First-principles data

Rb2SiF6 [Fm-3m], on the lattice of K2SiF6 / PBEsol / electron effective mass m* 0.51 m₀
ZnO, +3.6% biaxial strain in the (0001) plane / PBEsol / strain perpendicular to the (0001) plane -4.053 %
rock-salt SrTe [Fm-3m], -0.8% biaxial strain in the (001) plane / PET-OMat-S (machine-learned potential) / cell volume per atom 37.5 Å³/atom
TiVC2 [P4/mmm], on the lattice of TiNbC2 / WC / near-Fermi-level density of states (DOS, window half-width ≈ 0.2 eV) 0.495 states/eV per atom / mean Fermi velocity ⟨vF⟩ 3.872 10⁵ m/s
CSi5 [I-4m2] / LDA / cell volume per atom 15.9 Å³/atom
ordered Ta0.5Nb0.5C [P4/mmm] / r2SCAN+SOC / near-Fermi-level density of states (DOS, window half-width ≈ 0.2 eV) 0.325 states/eV per atom / mean Fermi velocity ⟨vF⟩ 8.916 10⁵ m/s
O3-NaScO2 [R-3m] / PBEsol / theoretical Eg^dir 4.674 eV
TaNbN [P4/nmm] / r2SCAN / cell volume per atom 13.1 Å³/atom